amorphous SiO2 surface with 4.1 OH groups per nm², band of the Si-O stretch of OH bonded to Si (mixed with the motion of the slab's own bonds; the lower in wavenumber of 2 such; 2 modes per cell) at the reacting site after the step O-H* + SiH3(NiPr2) → O-SiH3* + HNiPr2, cell area 1.5 nm² by PBEsol (remark: one small patch, and a learned potential made the glass; the product may have lower forms) -> average length of the stretching bonds 1.640 Å
HfO2 (Pca2_1, no. 29), Mg(Hf)-Va(O) pair, charge -1, spin 1/2, on the O site with 3 Hf at a mean 2.10 Å, about C1 symmetry, nucleus: Hf with 6 O at 2.01 to 2.23 Å, 3.56 Å from the atom with the most spin by PBEsol on HSE06 geometries (remark: the electron may be partly the host's own) -> ∫(ρ↑ − ρ↓) dV over the atom's Voronoi cell 0.195 electrons